{"compound": "Sr2Pt2SbAs3", "space_group": "Amm2, No. 38", "method": "r2SCAN", "computed E_gap [eV]": 0.0}
{"compound": "SnGeSi2O8", "space_group": "Pm, No. 6", "method": "r2SCAN", "atomic volume [A^3/atom]": 9}
{"compound": "2H-SnS2", "space_group": "P-3m1, No. 164", "system": "Li dopant on a Sn site, 11.1% Li substitution", "measured": "undoped SnS2 (CdI2 type, P-3m1): band gap = 2.22 eV (single crystal, 300 K, indirect, allowed transitions, optical absorption)", "method": "HISS", "remark": "doubtful: the cells may be in different spin or electronic states, so their differences needn't come from the stated change", "computed maximum bandgap in the neighbourhood of the Fermi energy [eV]": 0.869, "computed energy gap between occupied and unoccupied states [eV]": 0.036, "net spin magnetic moment per cell [μB]": 2.999, "largest atomic spin magnetic moment [μB]": 0.422}
{"compound": "ordered Sr0.25Ca0.75Cu", "space_group": "P3m1, No. 156", "system": "(11-20) surface, 10.4 Å thick", "method": "SevenNet-l3i5 (machine-learned potential)", "surface energy per unit area [J/m²]": 0.5}